[HSE06] h-boron nitride (P6_3/mmc, #194), Si–B complex (Si_{B}–B_{N}), at the measured lattice, charge 0, spin 1/2, about Cs symmetry, nucleus: B with 2 N at 1.45 to 1.46 Å and 1 B at 1.61 Å, 1.61 Å from the atom with the most spin, mean of 2 alike (remark: in a test radical the isotropic part was over 25% off the all-electron value): smallest-magnitude principal value of the ¹¹B hyperfine tensor = -14.0 MHz, intermediate-magnitude principal value of A(¹¹B) = -23.7 MHz, ¹¹B principal hyperfine component Azz (largest in magnitude) = -24.8 MHz, core contribution to A_iso(¹¹B) = -2.31 MHz